Task: estimate the HSE06 result for interstitial Mn in Ga3AlP4 (space group P-43m) (an ordered alloy).
Answer: shortest Mn–P separation, defect charge +2 2.41 Å, shortest Mn–P separation, defect charge +1 2.39 Å and shortest Mn–P separation, defect charge 0 2.39 Å